Calculated properties

When A15 Ta$_3$Sb (compare: elements) is calculated with PBEsol, the DFT energy gap at the PBEsol level is 0.00 eV. Experimentally, Ta3Sb (Pm-3n) has a band gap of 0 eV (A15, a metal, no gap).
We ran PBEsol on cubic sodium tantalum telluride Na$_3$TaTe$_4$ (I$\bar{4}$3m) (compare: mixture) and found that its DFT energy gap at the PBEsol level is 0.74 eV.